oxygen on Rh(111), after 1 L of O2 at 300 K / kinetic Monte Carlo on PET-MAD (a learned potential) / Θ(O) 0.30 ML
O/Ru(1 ML)/Re(0001) (30 L O2 dosed at 400 K) / kinetic Monte Carlo on PET-MAD (a learned potential) / Θ(O) 0.85 ML